Computed values

| Crystal | Space group | System | Theory | Remark | Result |
|---|---|---|---|---|---|
| SnKO$_{2}$ | No. 14 | - | r2SCAN+rVV10 | - | D$_{calc}$ 4.52 g cm⁻³; energy above the convex hull of competing phases 80 meV atom⁻¹; crystal binding energy relative to isolated atoms 4.24 eV/atom |
| FeMg$_{4}$O$_{5}$ | No. 12 | - | r2SCAN+U | - | elastic shear modulus 93 GPa; E 233 GPa |
| Sr5Mn5O13 | P4/m | - | Boltzmann equation in r2SCAN+U | without scattering by spins | r2SCAN+U Boltzmann-transport phonon thermal conductivity anisotropy factor (highest/lowest direction) at room temperature 1.44; lattice thermal conductivity along the least conductive direction at room temperature (BTE, r2SCAN+U) 3.54 W/mK; κ$_{l}$,avg at room temperature from r²SCAN+U 4.06 W/mK |
| Rh4GeSb3 | Pm | - | the Boltzmann equation for a metal (r2SCAN, scaled by Ziman's formula, with PBEsol's spin-orbit correction) | - | r2SCAN Ziman electron-phonon resistivity at 77 K, SOC-corrected where applicable 7.76 micro-ohm cm |
| Ti4ZnN2 | P63/mmc | - | r2SCAN, with independent particles | - | extinction coefficient κ of the film at a wavelength of 193 nm 2.21; film n at 193 nm 1.62 |
| HoRh2Ge2 | I4/mmm | - | linear response in r2SCAN | - | e-ph coupling parameter λ from the r²SCAN meta-GGA 0.42 |
| AgZnGaS3 | C2221 | - | r²SCAN | - | calculated bandgap 1.75 eV |
| TiMnSn4 | P6222 | - | r²SCAN | - | average volume per atom 21.8 Å³ per atom |
| Pt$_{5}$Fe | No. 65 | - | r²SCAN | - | average volume per atom 14.9 Å³ per atom |
| VIn$_{2}$O$_{5}$ | No. 62 | - | r²SCAN | - | E$_{form}$ -2.14 eV/atom |
| YCu4Zn2 | I4/mmm | (101) surface | r²SCAN | - | surface energy γ 1.47 J/m2 |
| ScInS3 | R-3 | - | r2SCAN+rVV10 | - | compression modulus 88 GPa |
| YZnSn | P63/mmc | - | r²SCAN | - | average volume per atom 23.1 Å³ per atom |
| α-Ta2C | P-3m1 | - | r²SCAN | - | phonon contribution to the resistivity at room temperature along the best-conducting axis 11.96 micro-ohm cm |
| Bi$_{4}$O$_{7}$ | No. 2 | - | HSEsol | - | total magnetic moment per atom 0.00 μB per atom |
| Tl$_{5}$CdY$_{6}$ | No. 65 | (100)-oriented surface | r²SCAN | - | work function φ 3.65 eV |
| Mo$_{4}$VSi$_{3}$ | No. 140 | (112)-oriented surface | r²SCAN | - | surface energy γ 2.59 J/m2 |
| RuNbSb half-Heusler | - | - | HSE | - | average volume per atom 19.1 Å³ per atom |
| ScIn3S6 | R3 | - | r2SCAN+rVV10 | - | energy separation to the next conduction band at the CBM 1.38 eV; minimum splitting between the top two valence bands near the VBM 0.03 eV; lowest hole effective mass in any crystal direction 1.38 mₑ; highest hole effective mass in any crystal direction 1.38 mₑ; absolute VBM offset between spin channels 0.00 eV; vertical energy spacing from the valence band edge to the next band below 0.21 eV |
| Sn2SeS | P21/m | - | r2SCAN+rVV10 | - | D$_{calc}$ 5.58 g cm⁻³; energy above the convex hull of competing phases 4 meV atom⁻¹; crystal binding energy relative to isolated atoms 3.67 eV/atom |
| Os₃CoNd₂ | R3̄m, no. 166 | - | r2SCAN+DMFT at 600 K with a fixed double counting | - | relative change in resistivity for a tenfold reduction in the assumed scattering rate 82 % |
| W2N | P63/mmc | (0001) surface | r2SCAN+rVV10 | - | work function φ 5.81 eV |
| Y3PdO | Cmcm | - | r2SCAN, harmonic | - | r2SCAN frequency of the lowest optical mode at Γ (negative values denote imaginary frequencies) 66 1/cm; ω$_{max}$(Γ) (r2SCAN, no LO-TO splitting) 302 1/cm; min. cell-doubling phonon freq. (r2SCAN, imaginary as negative) 8 1/cm; most negative vibrational frequency with the r2SCAN meta-GGA (0 if all frequencies are real) 0 1/cm; ω$_{max}$ (r2SCAN) 324 1/cm; r²SCAN mean phonon frequency 152 1/cm |
| Ni$_{3}$Na$_{2}$O$_{5}$ | No. 2 | - | r2SCAN+U | - | E$_{form}$ -1.29 eV/atom |